Calculated properties

formula, theory, remark, nearest-neighbour distance to Cu at the saddle point for the most facile hop [Å], height above the topmost atom of the clean surface at the saddle point of the lowest-barrier hop [Å], Bader charge at the transition state for the most favourable hop [e], "absolute value of the Hirshfeld-projected spin moment on the adatom, easiest-hop TS [μ_B]"
single Co adatom on Cu(111) with In in a quarter of its top layer, r²SCAN+rVV10, the added element's arrangement is assumed, 2.24, 1.24, 0.16, 2.08